## orthorhombic PRhZr<sub>2</sub> in No. 38
PBEsol results
density of states within about 0.2 eV of the Fermi level: 0.764 states/eV per atom
mean Fermi velocity: 3.292 10⁵ m/s
shear modulus (Hill average): 62.08 GPa
Young's modulus (Hill average): 165.8 GPa
Drude plasma energy (mean over directions): 3.854 eV
resistivity times mean free path, ρλ (mean over directions): 12.38 10⁻¹⁶ Ω m²